Simulation summary

| compound | space group | case | method | remark | result |
|---|---|---|---|---|---|
| cyclo[C(CH2CH3)CH2CH2CH2CH] adsorbed on Al/Co-terminated CoAl(110) | - | - | detailed balance with unit sticking on optB88-vdW//rev-vdW-DF2 | the same calculation in rev-vdW-DF2 missed its lab check on binding energies | log10(k_d/s⁻¹) for desorption at 200 °C 7.5; log10(k_d/s⁻¹) for desorption at 300 °C 9.4; log10(k_d/s⁻¹) for desorption at 400 °C 10.6 |
| amorphous InGaZnO4 | - | O atom (bonded to 3 In; 3.17 Å from the defect) at an O vacancy holding one H (charge +1; as H on metal; the missing O was bonded to 2 In and 1 Ga; nearest metals Ga at 1.8 Å, In at 2.2 Å, In at 3.0 Å, Ga at 3.7 Å and Ga at 3.7 Å) | LAK on r2SCAN geometries | such values missed their lab check; a learned potential made the glass; the sign means little, as η is near 1 | C_Q(¹⁷O) -3.82 MHz |
| CH₃CHCH adsorbed at the (011) face of IrSi with Si termination (axis convention b < a < c) | - | - | rev-vdW-DF2 | - | d(C_ads–Si_surf), shortest 1.87 angstrom; d(C_ads–Ir_surf), shortest 2.20 angstrom; C-H bond length of the adsorbed species 1.10 angstrom; max. C-C bond length (adsorbate) 1.54 angstrom |
| unimolecular decomposition of the free HNSi cation to H + SiN⁺ | - | parent molecule: iminosilylene | ωB97M-V//ωB97X-D3(BJ) | not checked against measurements | reaction energy for dissociation at 0 K 5.19 eV |
| reaction hfac* → CHC(CF3)O* + CF3CO* on Ir(111) | - | hfac: hexafluoroacetylacetonate | r2SCAN+rVV10//rev-vdW-DF2 | not checked against measurements | reaction energy with each species adsorbed separately -0.33 eV |
| ordered Ge₀.₂₅Si₀.₇₅ | P4̄m2 | Cd atom occupying a Si lattice site, ordered alloy, 2g site coordinated by 2 Si and 2 Ge, mean distance 2.38 Å | r2SCAN with HSE06 band edges | a charge may not be stable; this method missed its lab check | double acceptor level (-/2-) above E_v 0.82 eV; double acceptor level (-/2-) below E_c 0.10 eV |
| wurtzite GaN with Ti on 18.8% of the cation sites and compensating vacancies on 6.25% of the cation sites | - | stress-free, one quasi-random Ga36Ti9N48 cell | GGA-PBEsol | not checked against measurements | static dielectric constant perpendicular to c at fixed strain 11.20; κ_33 (static, fixed strain) 13.40 |
| gaseous TiCl2(NMe2)2 | - | name: dichlorobis(dimethylamido)titanium | ωB97X-D3(BJ) | - | zero-point energy correction 4.575 eV |
| In-Ga-Zn oxide (amorphous, 4:1:1 metal atomic ratio) | - | O atom (bonded to 3 In and 1 Zn; 3.83 Å from the defect) at an O vacancy (charge 0; the missing O was bonded to 3 In and 1 Zn; nearest metals Zn at 1.9 Å, In at 2.0 Å, In at 2.1 Å, In at 2.3 Å and In at 3.7 Å) | HSE06 on r2SCAN geometries | such values missed their lab check; a learned potential made the glass; it may ionize in a larger cell | C_Q(¹⁷O) -3.04 MHz |
| TaP | I41md | free-standing 0.65 nm diameter [110] nanowire, 10 atoms per repeat, as Ta5P5 | r2SCAN meta-GGA | partly reconstructed from the ideal cut | electronic density of states at the Fermi energy, N(E_F) 0.468 states/(eV atom) |
| MoO₂Cl₂* dissociation to MoOCl₂* + O* over O-precovered (7.3 nm⁻²), Si-terminated tetragonal MoSi₂(112) | - | slab area 1.24 × 10⁻¹⁴ cm² per cell | harmonic transition-state theory on rev-vdW-DF2 | this method missed its lab check on clean surfaces' barriers; the layer has a lower arrangement that the search missed; the surface itself rearranges; may include a further rebuilding of the surface; only an estimate, as no saddle converged; may be too fast, as any rise to the separated fragments isn't counted | log10 of the unblocked reaction probability per gas-surface encounter at 300 °C (no blocking by the layer) 0.0 |
| palladium silicide | P6̄2m | Si_Pd-V_Pd pair | r2SCAN meta-GGA | this method missed its lab check on diffusion in compounds; its lowest form is 2 × Pd vacancy plus Si interstitial; a lower path may exist; may depend on the cell's size; the crystal distorts easily, so it may depend on the cell | migration barrier along c 1.41 eV; migration barrier along the c axis relative to the lowest metastable state on the path 1.30 eV; saddle-point energy relative to the unreconstructed defect, along c 0.96 eV |
| SiCl₄ adsorbate on the Si/Ti-terminated Ti₅Si₃(0001) facet | - | - | rev-vdW-DF2 | the program warned about an electronic state; some starts fell apart, so it may be short-lived | d(Cl_ads–Ti_surf), shortest 2.40 angstrom; d(Si_ads–Ti_surf), shortest 2.74 angstrom; longest Cl–Si bond in the adsorbed species 2.41 angstrom |
| the reaction SiHF* → SiH* + F* on Ni/Si-terminated NiSi(111) | - | - | harmonic transition-state theory on r2SCAN+rVV10//rev-vdW-DF2 | the same calculation in rev-vdW-DF2 missed its lab check on barriers; the surface itself rearranges | log10(k_f/s⁻¹) at 200 °C 9.6; log10(k_f/s⁻¹) at 300 °C 10.1; log10(k_f/s⁻¹) at 400 °C 10.4; log10 k_b (s⁻¹ per site, unit coverages) at 300 °C 0.4 |
| gas-phase reaction V(OEt)4 → V(OH)(OEt)3 + C2H4 | - | - | r2SCAN-D4//PBE0-D3(BJ) | not checked against measurements | Δ‡H at 298 K (one step) 228.7 kJ mol⁻¹ |
| gas-phase reaction Al(CH3)BrCl → AlBrCl + CH3 | - | - | rev-vdW-DF2//PBE0-D3(BJ) | not checked against measurements | enthalpy of reaction at 298 K 326.0 kJ mol⁻¹ |
| bare W(110) | - | ordered monolayer of the carboxylic acid C7H6O2 (R-COOH → RCOO* + ½ H2, R = phenyl), 3.54 molecules per nm², 1 per cell | BEEF-vdW on rev-vdW-DF2 geometries | not checked against measurements; a carboxylate has bent over, and binds through its carbon too | ΔE_rxn per molecule (vs uncoated surface + gas, negative if favourable) -1.92 eV |
| A15 Ta₃Sb | - | relaxed using the r2SCAN functional | r2SCAN + SOC | - | ρλ at constant λ 48.5 ×10⁻¹⁶ Ω m² |
| gaseous CHCl | - | name: chloromethylene | r2SCAN-D4//ωB97X-D3(BJ) | this method's mean absolute error is over its lab check's limit; a ground state's spin is unsure | vertical ionization potential 9.68 eV; adiabatic electron affinity 1.29 eV |
| the reactant complex of the gas-phase ligand exchange BBr3 + AlCl3 → BBr2Cl + AlBrCl2 | - | singlet | PW6B95-D3(BJ)//ωB97X-D3(BJ) | not checked against measurements | relative enthalpy at 298 K (vs. separated reactants) -34.8 kJ mol⁻¹ |
| pristine TiN(100) against an amorphous SiO₂ surface carrying 4.1 OH groups per nm² | - | initial uptake of tricarbonyl(trimethylenemethane)ruthenium after the inhibitor benzenethiol (100 Pa; a layer with a one-molecule gap in each cell wherever it stays), precursor gas at 10 Pa | transition-state theory on rev-vdW-DF2//r2SCAN+rVV10 (no better than guessing on published processes) | this method missed its lab check on sticking probabilities; first steps on ideal surfaces, not a film's selectivity; one patch of a glass that a learned potential made; the limits are for a further step that takes 1 s or no time; the reference surface relaxed to a lower form; the slab has a lower form; this approach missed its lab check on selectivity; uptake on TiN(100) is rough | lower limit of log10 of the uptake rate on TiN(100) over that on SiO₂ at 250 °C -4.3; lower limit of log10 of the uptake rate on TiN(100) over that on SiO₂ at 350 °C -5.0; upper estimate of the log10 relative uptake rate, TiN (100) versus SiO₂, at 250 °C -2.0; upper estimate of the log10 relative uptake rate, TiN (100) versus SiO₂, at 350 °C 0.4 |
| Pca2_1 Hf₀.₅Zr₀.₅O₂ (111) slab in vacuum (3 cation layers) | - | polar axis [001], Hf planes alternating with Zr planes, O → 2 F substitution at a coverage of 4 per 45 Å² on each surface | one-shot HSE06 on r2SCAN+rVV10 orbitals and geometries | not checked against measurements; it may have no barrier to the lower form; only metastable; the k-mesh can miss a band edge | bulk-referenced electron affinity (positive polarization face) 4.14 eV; electron affinity (EA) based on the bulk conduction band edge, on the face with negative polarisation charge 3.97 eV |
| CCHCHCCHCHCH₂CO* + O* → CCHCHCCHCHCHCO* + OH* step on the (211) surface of Rh | - | - | rev-vdW-DF2 | not checked against measurements | reaction energy with each species adsorbed separately -0.21 eV |
| SiCl₄ adsorbate on hydroxylated hexagonal wurtzite ZnO(101̄0) with surface densities of 3.0 nm⁻² terminal OH, 3.0 nm⁻² bridging OH and 3.0 nm⁻² H₂O | - | coverage 0.75 per nm², reacted: split into SiOHCl3 (with OH from the surface, unbound) and Cl (on Zn), 1 Si-Cl bond opened | r2SCAN+rVV10 | not checked against measurements; other products may be lower | energy of reactive adsorption from the gas phase, negative for exothermic adsorption -1.76 eV |
| HF on an otherwise clean Pd(111) surface | - | associative (non-dissociative) adsorption at 0.95 nm⁻² | rev-vdW-DF2 | the same calculation in r2SCAN+rVV10 missed its lab check | adsorption energy (negative if bound) -0.19 eV |
| beta-Ga2O3 | C2/m | Hf on Ga's site, on the 4i site with 6 O neighbours at a mean 2.00 Å | r2SCAN meta-GGA | - | shortest Hf–O separation, defect charge +1 2.01 angstrom; off-center displacement of Hf (charge state +1) 0.07 angstrom |
| Y₅Si₃ | P6₃/mcm | relaxed using the r2SCAN functional | HSE06 hybrid DFT | - | Sharvin conductance per unit area through the (0001) plane 0.200 ×10¹⁵ S/m²; Sharvin conductance per unit area through the (101̄0) plane 0.157 ×10¹⁵ S/m²; Sharvin conductance per unit area through the (112̄0) plane 0.157 ×10¹⁵ S/m²; Sharvin conductance per unit area through the (101̄1) plane 0.192 ×10¹⁵ S/m² |
| H₃O⁺-assisted cleavage of the Ge–O bond by HF in water for the Ge(OH)F₂-OGe(OH)₃ cluster model of GeO₂ | - | 3 extra explicit H2O, [preassociated etchant] = 1 M, associative mechanism | PBE0-D3(BJ)/SMD//B3LYP-D4 | this method missed its lab check | Gibbs free energy of activation ΔG‡ at 25 °C for the greatest climb from the reactants or any previously reached minimum (whether or not on the path) 37.5 kJ mol⁻¹; per-bond log10 TST rate (rate in s⁻¹) for 1 M preassociated etchant at T = 25 °C 6.2 |
| low-cristobalite SiO₂ (101) facet terminated by single silanols at 4.9/nm² | - | C atom (in C4H13N2Si; bonded to 3 H and N; one of 4 alike) of the adsorbed product of the step O-H* + SiH(NMe2)3 → O-SiH(NMe2)2* + HNMe2, adsorption density 0.61 nm⁻² | PBEsol ΔSCF on r2SCAN+rVV10 geometries | not checked against measurements; the product may have lower forms | C 1s binding energy shift with respect to C bound to 3 H and one N in gaseous tris(dimethylamino)silane 0.06 eV |
| a-Si₃N₄ with 4.3 NH₂/nm² and 4.3 NH/nm² | - | reaction N-H* + HfCp(NMe2)3 → N-Hf(C5H5)(NMe2)2* + HNMe2 (HfCp(NMe2)3 = (cyclopentadienyl)tris(dimethylamido)hafnium) at a full inhibitor layer of trichloro(propyl)silane (bound by Si(nPr)Cl3 + H* → SiC3H7Cl2* + HCl; 2.6 per nm²), less one molecule per cell,, lateral cell area 1.16 nm², under 10 Pa of gas | transition-state theory on rev-vdW-DF2//r2SCAN+rVV10 | not checked against measurements; its edge-sharing tetrahedra may be unusually reactive; one patch of a glass that a learned potential made; the slab has a lower form; with estimated vibrations | log10 of net reaction events per site per second at 150 °C, disregarding competing reactions -24.0; log10 of net reaction events per site per second at 250 °C, disregarding competing reactions -20.7; log10 of net reaction events per site per second at 350 °C, disregarding competing reactions -18.5 |
| copper | Fm3̄m | lead impurity atom on the (100) facet, (9 1̄ 1) vicinal slab, no reconstruction, steps ∥ [011], terraces 11.4 Å across, 1 Pb/7.6 Å of step, Pb-for-Cu substitution in the surface layer at the step foot | GGA-PBEsol | - | height h above the ideal (unrelaxed) step edge -0.56 angstrom; lateral offset from the unrelaxed step edge toward the lower terrace 1.92 angstrom; d_min(Pb-Cu) 2.50 angstrom |
| adsorbed CH₃CHCH on Al-terminated RuAl(100) | - | - | rev-vdW-DF2 | - | d(C_ads–Al_surf), shortest 1.99 angstrom; longest C–H bond in the adsorbed species 1.11 angstrom; max. C-C bond length (adsorbate) 1.50 angstrom |